Computed values

magnesium telluride (MgTe) (R3̄m, No. 166), +1% [112̄0] uniaxial strain by r2SCAN+D3(BJ) (remark: without LO-TO splitting) → highest Γ-point phonon frequency 259 cm^-1
KLiBe₂As₂ (P3̄m1, No. 164) by MS0 → enthalpy of formation -0.5 eV atom⁻¹
ordered Sr₀.₇₅Ca₀.₂₅O (Cmmm, No. 65) by r²SCAN → average volume per atom 16 A^3/atom
chalcopyrite CdSnSb₂ by r²SCAN → lowest ω_opt(Γ) (< 0 if imaginary) 35.08 cm^-1
GeSe2 (P63mc), -3% biaxial strain in the (0001) plane by optPBE-vdW → DOS near E_F (about ±0.2 eV) 0.350 states/eV per atom, elastic strain energy 19.31 meV/atom, average in-plane normal stress (+ tensile, − compressive) -4.314 GPa
CaZn₃SeTe₃ (R3m, No. 160) by r²SCAN → lowest ω_opt(Γ) (< 0 if imaginary) 21.21 cm^-1, average high-frequency dielectric constant 6.540, long-wavelength index of refraction (isotropic average) 2.557
diyttrium triselenide (Y₂Se₃) (C2/m, No. 12), (001) biaxial strain, ε = +3% by HSE → average volume per atom 30 A^3/atom
magnesium zirconium trioxide (MgZrO₃) (R3̄c, No. 167) by MACE-MPA-0+D3(BJ) (machine-learned potential) → average volume per atom 12 A^3/atom